Task: estimate the rSCAN result for MnRu3 (space group Pmmm) (remark: doubtful).
Answer: net magnetization 0.58 μB per atom